When hexagonal MnCN₂ in #194 is calculated with r²SCAN (remark: not the ground state), the harmonic average of the effective mass of holes over crystal directions is 0.869 m₀, the isotropic shear modulus μ (Hill approximation) is 29.68 GPa, the modulus of elasticity (Hill average) is 81.47 GPa, the elastic modulus C11 is 138.4 GPa, the elastic modulus C12 is 57.43 GPa and the elastic modulus C13 is 78.43 GPa.
We ran LDA on orthorhombic BaPdS₂ (barium palladium sulfide) in #63 ((001) plane strained biaxially by -3%, remaining dimensions unchanged) (remark: doubtful) and found that its harmonic average of the effective mass of holes over crystal directions is 1.157 m₀.
We ran r²SCAN on tetragonal Ca₄SnTe₅ (calcium tin telluride) in #139 and found that its harmonic average of the effective mass of holes over crystal directions is 0.106 m₀.
When tetragonal CuBSeS in #81 is calculated with r²SCAN, the harmonic average of the effective mass of holes over crystal directions is 0.618 m₀.
When K2LiScBr6 in I4/m is calculated with r²SCAN (remark: doubtful), the harmonic average of the effective mass of holes over crystal directions is 1.673 m₀.
When cubic Tl₂LiAlH₆ (thallium lithium aluminum hydride) in #225 is calculated with LDA, the harmonic average of the effective mass of holes over crystal directions is 0.362 m₀, the isotropic shear modulus μ (Hill approximation) is 20.39 GPa, the modulus of elasticity (Hill average) is 52.87 GPa, the elastic modulus C11 is 61.12 GPa and the elastic modulus C12 is 34.32 GPa.
We ran r2SCAN+D3(BJ) on monoclinic C₁₀H₁₀F₆IN₂P in #12 ((100) plane strained biaxially by -1.5%, remaining dimensions unchanged) (remark: doubtful) and found that its harmonic average of the effective mass of holes over crystal directions is 1.609 m₀.
When 3R-Lu₂CCl₂ (at 1 gigapascals) is calculated with rev-vdW-DF2 (remark: doubtful), the harmonic average of the effective mass of holes over crystal directions is 0.894 m₀.
We ran optB88-vdW on monoclinic SnSeO₅ in #15 (at 6 gigapascals) and found that its harmonic average of the effective mass of holes over crystal directions is 2.942 m₀.
We ran r²SCAN on monoclinic MgHg₂Te₃ (magnesium mercury telluride) in #9 and found that its harmonic average of the effective mass of holes over crystal directions is 0.159 m₀, its isotropic shear modulus μ (Hill approximation) is 13.71 GPa, its modulus of elasticity (Hill average) is 36.82 GPa, its polycrystalline Poisson's ratio ν (Hill average) is 0.343 and its longitudinal sound velocity vl (polycrystalline) is 2.993 km s⁻¹.
When triclinic MgGa₂SSe₃ in #1 is calculated with mBJ (remark: doubtful), the harmonic average of the effective mass of holes over crystal directions is 0.680 m₀.
We ran LDA on monoclinic MgHg₂Zn₃S₆ (magnesium mercury zinc sulfide) in #8 and found that its harmonic average of the effective mass of holes over crystal directions is 0.352 m₀.
When NiAs-type BaO in P63/mmc is calculated with LDA (remark: doubtful), the harmonic average of the effective mass of holes over crystal directions is 1.069 m₀.
We ran mTASK on vacancy-ordered double perovskite Rb₂SeBr₆ in #225 (at 2 gigapascals) and found that its harmonic average of the effective mass of holes over crystal directions is 1.626 m₀.
When epsilon-TeI₄ ((001)-plane biaxial strain: +2.4%) is calculated with r2SCAN+D3(BJ), the harmonic average of the effective mass of holes over crystal directions is 1.219 m₀, the ΔE vs. the undeformed cell is 2.479 meV per atom and the direction-averaged in-plane stress σip (positive for tension) is 0.362 GPa.
We ran LDA on rhombohedral BiInF₆ (bismuth indium fluoride) in #148 and found that its harmonic average of the effective mass of holes over crystal directions is 2.165 m₀, its isotropic shear modulus μ (Hill approximation) is 13.55 GPa, its modulus of elasticity (Hill average) is 37.99 GPa, its elastic modulus C11 is 81.08 GPa and its elastic modulus C12 is 56.24 GPa.
We ran PBEsol on Sr2AlNbO6 in Fm-3m (+3.6% uniaxial strain along [111]) (remark: doubtful: the result may have an error that comes from the set-up or the analysis) and found that its harmonic average of the effective mass of holes over crystal directions is 1.174 m₀.
We ran r2SCAN+SOC on Li10GeP2S12 in P42mc and found that its harmonic average of the effective mass of holes over crystal directions is 2.714 m₀.
We ran r2SCAN+D3(BJ) on triclinic C₆H₈N₁₀O₁₀ in #2 (at 6 gigapascals) (remark: doubtful) and found that its harmonic average of the effective mass of holes over crystal directions is 2.103 m₀.
We ran r²SCAN on trigonal PbCdSnSe₃ (lead cadmium tin selenide) in #156 and found that its harmonic average of the effective mass of holes over crystal directions is 0.365 m₀.
When C2H10N2O5 in P21212 (+2.4% biaxial strain in the (100) plane, other dimensions held) is calculated with r2SCAN+D3(BJ) (remark: doubtful), the harmonic average of the effective mass of holes over crystal directions is 4.818 m₀.
We ran r²SCAN on Zn3SnCd6S2Te8 in P1 and found that its harmonic average of the effective mass of holes over crystal directions is 1.312 m₀.
We ran r2SCAN+rVV10 on C2H8MnN2O4Te2 in P21/c (at 8 GPa) and found that its harmonic average of the effective mass of holes over crystal directions is 0.727 m₀ and its highest spin magnetic moment among all atomic sites is 4.226 μB.
When cubic NaAg₂AlF₆ (sodium silver aluminum fluoride) in #225 (at 6 gigapascals) is calculated with GLLB-SC (remark: doubtful), the harmonic average of the effective mass of holes over crystal directions is 2.603 m₀.